Calculated properties

1. gas-phase reaction [Al(OH)3]2 → 2 Al(OH)3: r²SCAN-D4//PBE0-D3(BJ) (remark: not checked against measurements) dissociation enthalpy at 298 K 245.2 kJ/mol
2. gas-phase reaction [ZnCl(OH)]2 → 2 ZnCl(OH): ωB97M(2)//PBE0-D3(BJ) (remark: not checked against measurements) dissociation enthalpy at 298 K 171.8 kJ/mol
3. gas-phase reaction Rh2Cl2(CO)4 → 2 RhCl(CO)2: CCSD(T)//PBE0-D3(BJ) (remark: not checked against measurements) dissociation enthalpy at 298 K 252.6 kJ/mol
4. the gas-phase reaction [AlCl2(OEt)]2 → 2 AlCl2(OEt): CCSD(T)//PBE0-D3(BJ) (remark: not checked against measurements) dissociation enthalpy at 298 K 299.1 kJ/mol